At the r2SCAN level, WTiC2 (space group R-3m) shows an in-plane ρ0 × λ (⊥ c) of 9.102 10⁻¹⁶ Ω m² and an out-of-plane (c-axis) ρλ product of 13.78 10⁻¹⁶ Ω m². According to PBEsol, Mg2YAg3 (space group P4/mmm) has an in-plane ρ0 × λ (⊥ c) of 9.930 10⁻¹⁶ Ω m², an out-of-plane (c-axis) ρλ product of 11.93 10⁻¹⁶ Ω m², a polycrystalline Poisson's ratio ν (Hill average) of 0.300, a longitudinal sound speed in the polycrystalline material of 4.163 km s⁻¹, a speed of sound (shear waves, polycrystal) of 2.223 km s⁻¹ and a θD from elastic constants of 275.0 K. At the PBEsol level, LaCaPtAl (space group R3m) shows an in-plane ρ0 × λ (⊥ c) of 15.73 10⁻¹⁶ Ω m², an out-of-plane (c-axis) ρλ product of 29.88 10⁻¹⁶ Ω m², a polycrystalline Poisson's ratio ν (Hill average) of 0.367, a longitudinal sound speed in the polycrystalline material of 2.507 km s⁻¹, a speed of sound (shear waves, polycrystal) of 1.149 km s⁻¹ and a θD from elastic constants of 125.0 K. According to r2SCAN, YScSe2 (space group R-3m) has an in-plane ρ0 × λ (⊥ c) of 11.16 10⁻¹⁶ Ω m² and an out-of-plane (c-axis) ρλ product of 11.00 10⁻¹⁶ Ω m². At the BEEF-vdW level, V2AlC (space group R3m) shows an in-plane ρ0 × λ (⊥ c) of 8.831 10⁻¹⁶ Ω m², an out-of-plane (c-axis) ρλ product of 32.50 10⁻¹⁶ Ω m² and an energy relative to the P63/mmc phase of 14.07 meV/atom. At the r2SCAN level, Ta3Ru (space group P4/mmm) shows an in-plane ρ0 × λ (⊥ c) of 11.02 10⁻¹⁶ Ω m² and an out-of-plane (c-axis) ρλ product of 20.26 10⁻¹⁶ Ω m². According to PBEsol, ZrRuCoP2 (space group I-4m2) has an in-plane ρ0 × λ (⊥ c) of 15.89 10⁻¹⁶ Ω m², an out-of-plane (c-axis) ρλ product of 8.460 10⁻¹⁶ Ω m², a polycrystalline Poisson's ratio ν (Hill average) of 0.307, a longitudinal sound speed in the polycrystalline material of 6.792 km s⁻¹, a speed of sound (shear waves, polycrystal) of 3.581 km s⁻¹ and a θD from elastic constants of 501.9 K. According to PBEsol, Hf2Zn (space group I4/mmm) has an in-plane ρ0 × λ (⊥ c) of 10.35 10⁻¹⁶ Ω m² and an out-of-plane (c-axis) ρλ product of 18.43 10⁻¹⁶ Ω m². According to r2SCAN, MoRu2Ni (space group P-6m2) (at 1.5 GPa) has an in-plane ρ0 × λ (⊥ c) of 5.453 10⁻¹⁶ Ω m² and an out-of-plane (c-axis) ρλ product of 6.594 10⁻¹⁶ Ω m². At the PBEsol level, Nb3W2Al (space group P4/mmm) shows an in-plane ρ0 × λ (⊥ c) of 14.00 10⁻¹⁶ Ω m², an out-of-plane (c-axis) ρλ product of 14.18 10⁻¹⁶ Ω m², a polycrystalline Poisson's ratio ν (Hill average) of 0.319, a longitudinal sound speed in the polycrystalline material of 5.331 km s⁻¹, a speed of sound (shear waves, polycrystal) of 2.748 km s⁻¹ and a θD from elastic constants of 359.8 K. According to PBEsol, BaCaZn2Ga2 (space group P-3m1) has an in-plane ρ0 × λ (⊥ c) of 20.62 10⁻¹⁶ Ω m², an out-of-plane (c-axis) ρλ product of 23.50 10⁻¹⁶ Ω m², a polycrystalline Poisson's ratio ν (Hill average) of 0.219, a longitudinal sound speed in the polycrystalline material of 4.114 km s⁻¹, a speed of sound (shear waves, polycrystal) of 2.469 km s⁻¹ and a θD from elastic constants of 284.2 K. At the PBEsol level, IrRh (space group I41/amd) shows an in-plane ρ0 × λ (⊥ c) of 3.964 10⁻¹⁶ Ω m² and an out-of-plane (c-axis) ρλ product of 4.745 10⁻¹⁶ Ω m².